Computed values

According to DFT (r2SCAN), CuMnS2 (Cm) has a 3d orbital population per Cu atom (occupied states) of 9.6, a centroid of the occupied Cu 3d PDOS (EF = 0) of -2.41 eV, a 3d orbital population per Mn atom (occupied states) of 5.4, a centroid of the occupied Mn 3d PDOS (EF = 0) of -3.15 eV, a 3p orbital population per S atom (occupied states) of 4.8 and a centroid of the occupied S 3p PDOS (EF = 0) of -3.68 eV.